{"formula": "hydrogen interstitial (H_i) in a-InGaZnO₄ quenched at a rate of 270 K/ps", "case": "simulation cell of 168 atoms, sample ID 2, Fermi level at the conduction band bottom, energies vs. ½H₂", "xc": "HISS", "remark": "a learned potential made the glass; the activation energy is too high, to judge by measurements", "ΔEf(min) + ΔEm(long-range) for charge state +1 [eV]": 0.69}